Simulation summary

TiMoCN (P4mm) by DFT (r2SCAN) -> density of states within about 0.2 eV of the Fermi energy 0.538 states/eV per atom
Nb2Mo4IrAl (Pm) by DFT (PBEsol) -> V/N 15.6 Å³/atom
Hf2ZrCN2 (P3m1, no. 156), +1.5% [11-20] uniaxial strain by DFT (r2SCAN) -> minimum optical phonon frequency ω_min at the Γ point (imaginary modes negative) 94.06 1/cm
LiNiBr4 (I-4) by AM05+SOC -> calculated band gap Eg 0.34 eV
LuLiSSe (R-3m, no. 166) by DFT (PBEsol) -> V/N 20.6 Å³/atom
ZnIn2SnN4 (I-4, no. 82), shear strain of +6.75% between the [100] and [001] directions by PET-OMat-S+D3(BJ) (machine-learned potential) -> total energy per atom referenced to zero strain 18.32 meV per atom, shear stress 5.902 GPa
Sr2IrO3 (Immm) by SevenNet-0 (machine-learned potential) -> formation energy from the elements -1.97 eV per atom
BaAgAuS2 (Cmme) by DFT (r2SCAN) -> hole effective mass mh* harmonically averaged over directions 0.384 m_0
PtIn2 (Fm-3m, no. 225) by RPA@r2SCAN -> formation energy from the elements -0.54 eV per atom
GaAl2P3 (Imm2, no. 44) by DFT (PBEsol) -> minimum optical phonon frequency ω_min at the Γ point (imaginary modes negative) 112.2 1/cm, ⟨ε∞⟩ 9.036, direction-averaged lattice contribution to the thermal conductivity at 300 K 39.00 W/(m·K), isotopically pure lattice thermal conductivity κ_pure at 300 K, averaged over x, y and z 39.86 W/(m·K), long-wavelength refractive index n∞ averaged over polarisation directions 3.006
ordered TaW0.5Mo0.5P2 (Amm2, no. 38) by DFT-LDA -> density of states within about 0.2 eV of the Fermi energy 0.380 states/eV per atom
BaO (F-43m) by PET-OMAD-S (machine-learned potential) -> bulk modulus 50 GPa; vs observed: BaO (Fm-3m): bulk modulus = 74.06 GPa (298 K, isothermal)